First-principles data

compound, theory, remark, log10 of the desorption rate constant in s⁻¹ (200 °C), log10 of the desorption rate constant in s⁻¹ (300 °C), log10 of the desorption rate constant in s⁻¹ (400 °C)
SiH2(CH3)2_ads on molybdenum (110), detailed balance with unit sticking on rev-vdW-DF2, "this method missed its lab check on binding energies; some starts fell apart, so it may be short-lived", -5.8, -1.9, 0.9